DFT results

compound; case; functional; remark; vacuum level of the positively polarized surface relative to the negatively polarized surface [eV]
a free-standing (011) film of 8 cation layers cut from polar orthorhombic (Pca21) ZrO2; polar axis c, with 3 HCl taken up on each face per 38 Å² cell; PBEsol on r2SCAN+rVV10 geometries; "not checked against measurements; it may have no barrier to the lower form; sensitive to the arrangement of H; only metastable"; -0.30
free-standing wurtzite (P6_3mc) ZnO(0001) slab with 6 cation layers; 2×2 cell, with 3 × (F⁻ added on the positive face and H⁺ added on the negative face) per 36 Å² cell; r2SCAN on r2SCAN+rVV10 geometries; "not checked against measurements; unsure, as the film's gap is nearly or fully closed in r2SCAN+rVV10; sensitive to the arrangement of H"; 5.94
vacuum-separated Hf0.5Zr0.5O2 (101) slab containing 16 cation planes and constructed from the non-centrosymmetric orthorhombic structure (space group Pca2_1); polar axis c, Hf and Zr in alternate planes, bare; r2SCAN on r2SCAN+rVV10 geometries; "not checked against measurements; it may have no barrier to the lower form; only metastable"; -4.01
free-standing wurtzite (P6_3mc) GaN(0001) slab with 6 cation layers; 2×2 cell, with 2 × (NH2⁻ added on the positive face and H⁺ added on the negative face) per 35 Å² cell; r2SCAN+rVV10; "not checked against measurements; unsure, as the film's gap is nearly or fully closed in r2SCAN+rVV10; sensitive to the arrangement of H"; -3.38